Computed values

| Crystal | Case | Method | Remark | Ionization energy from the bulk VBM averaged over both surfaces [eV] |
|---|---|---|---|---|
| 7-cation-layer unsupported (100) slab of polar Pmn2_1 HfO$_2$ | indices in the a, b, c = 3.4, 5.1, 3.8 Å setting, adsorbate-free | one-shot HSE06 on r²SCAN+rVV10 orbitals and geometries | this method missed its lab check; it may have no barrier to the lower form; only metastable; the k-mesh can miss a band edge | 6.47 |
| isolated slab with 6 metal-atom layers built from bulk antipolar Pbca ZrO$_2$ in the (001) orientation | indices in the a, b, c = 10.1, 5.3, 5.1 Å setting, adsorbate-free | r²SCAN+rVV10 | the same calculation in HSE06 missed its lab check; the k-mesh can miss a band edge | 7.21 |
| isolated slab with 5 metal-atom layers built from bulk antipolar Pbca Hf$_{0.5}$Zr$_{0.5}$O$_2$ in the (001) orientation | orientation given in the axes of a 10.0 × 5.2 × 5.1 Å cell, Hf planes alternating with Zr planes, both faces clean | r²SCAN+rVV10 | the same calculation in HSE06 missed its lab check; the k-mesh can miss a band edge | 7.35 |